{"formula": "SnPd₂Ca₂(110) surface", "sg": "C2/c, No. 15", "xc": "DFT-r2SCAN", "surface energy [J/m2]": 0.9}
{"formula": "BaBi3O4SeBr", "sg": "P4/nmm", "case": "(001) surface", "xc": "DFT-r2SCAN", "surface energy [J/m2]": 0.3}
{"formula": "GaLiSb₂(100) surface", "sg": "Pca2₁, No. 29", "xc": "r2SCAN+rVV10", "surface energy [J/m2]": 0.4}
{"formula": "Ag3Au3In", "sg": "Cm", "case": "(111) surface", "xc": "DFT-r2SCAN", "surface energy [J/m2]": 0.9}
{"formula": "chalcopyrite ZnSnP2", "sg": "I-42d", "case": "(211) surface", "xc": "DFT-r2SCAN", "surface energy [J/m2]": 0.8}
{"formula": "Be₁₃MgTe₁₄(21-30) surface", "sg": "P3, No. 143", "xc": "DFT-r2SCAN", "surface energy [J/m2]": 0.4}
{"formula": "AlBaON(102) surface", "sg": "Pbca, No. 61", "xc": "r2SCAN+rVV10", "surface energy [J/m2]": 1.1}
{"formula": "BiSF", "sg": "P4/nmm", "case": "(111) surface", "xc": "DFT-PBEsol", "surface energy [J/m2]": 0.4}
{"formula": "Cd₂HgPoTe₂(10-12) surface", "sg": "P3m1, No. 156", "xc": "r2SCAN+rVV10", "surface energy [J/m2]": 0.3}
{"formula": "YAg₂Zn₂As₃O₁₂(100) surface", "sg": "I4₁/acd, No. 142", "xc": "DFT-r2SCAN", "remark": "may be polar", "surface energy [J/m2]": 0.9}
{"formula": "CsGe₂Br₅(-111) surface", "sg": "P1, No. 1", "xc": "DFT-r2SCAN", "surface energy [J/m2]": 0.1}
{"formula": "Hf6Al7", "sg": "R-3m", "case": "(10-11) surface", "xc": "DFT-r2SCAN", "surface energy [J/m2]": 1.9}
{"formula": "BeRbPO₄(100) surface", "sg": "Pna2₁, No. 33", "case": "another cut", "xc": "DFT-r2SCAN", "surface energy [J/m2]": 0.8}
{"formula": "Zn₁₇Y₂(11-20) surface", "sg": "R-3m, No. 166", "xc": "DFT-r2SCAN", "surface energy [J/m2]": 1.2}
{"formula": "IrSc₂Ba₃O₉(10-11) surface", "sg": "P-3m1, No. 164", "xc": "DFT-r2SCAN", "surface energy [J/m2]": 1.3}
{"formula": "Ga₂InMg(111) surface", "sg": "P4/mmm, No. 123", "xc": "DFT-r2SCAN", "surface energy [J/m2]": 0.5}
{"formula": "TiTa2", "sg": "P-3m1", "case": "(10-10) surface", "xc": "r2SCAN+rVV10", "surface energy [J/m2]": 2.8}
{"formula": "Os₂CoP₆(10-2) surface", "sg": "P-1, No. 2", "case": "no spin", "xc": "DFT-r2SCAN", "surface energy [J/m2]": 1.8}
{"formula": "Ti₃ZrN₃(10-14) surface", "sg": "R3m, No. 160", "xc": "DFT-r2SCAN", "surface energy [J/m2]": 2.2}
{"formula": "GeRuSe(100) surface", "sg": "Pmn2₁, No. 31", "xc": "r2SCAN+rVV10", "surface energy [J/m2]": 1.5}
{"formula": "half-Heusler BiCoHf(100) surface", "case": "no spin", "xc": "r2SCAN+rVV10", "surface energy [J/m2]": 2.0}
{"formula": "Sn₂Cu₃Si₃P₆(111) surface", "sg": "I-43m, No. 217", "xc": "DFT-PBEsol", "remark": "may be polar", "surface energy [J/m2]": 1.0}
{"formula": "Lu2O3", "sg": "Pbcn", "case": "(211) surface", "xc": "DFT-r2SCAN", "surface energy [J/m2]": 1.5}
{"formula": "LaAsO(10-1) surface", "sg": "P2₁/m, No. 11", "xc": "DFT-r2SCAN", "surface energy [J/m2]": 0.7}
{"formula": "ThPb₂S₄(112) surface", "sg": "I-42d, No. 122", "xc": "DFT-r2SCAN", "surface energy [J/m2]": 0.4}
{"formula": "ordered In₀.₁Ga₀.₄Al₀.₅Sb₀.₈As₀.₂(12-3) surface", "sg": "P2, No. 3", "xc": "DFT-r2SCAN", "surface energy [J/m2]": 0.6}
{"formula": "NiCo₃Fe₈(01-11) surface", "sg": "P-3m1, No. 164", "xc": "DFT-r2SCAN", "surface energy [J/m2]": 2.6}
{"formula": "WTa₄As₅(312) surface", "sg": "I4₁, No. 80", "xc": "r2SCAN+rVV10", "surface energy [J/m2]": 2.1}
{"formula": "V₃Ti₂C₅(31-2) surface", "sg": "C2/m, No. 12", "xc": "DFT-r2SCAN", "surface energy [J/m2]": 1.5}
{"formula": "GaTaTi₂H(112) surface", "sg": "P4/mmm, No. 123", "xc": "DFT-r2SCAN", "surface energy [J/m2]": 2.1}
{"formula": "Rh₂KAs₂(001) surface", "sg": "I4/mmm, No. 139", "xc": "DFT-r2SCAN", "surface energy [J/m2]": 0.4}
{"formula": "Al₇Fe₃N₁₀(10-11) surface", "sg": "R3m, No. 160", "xc": "DFT-r2SCAN", "remark": "may be polar", "surface energy [J/m2]": 2.3}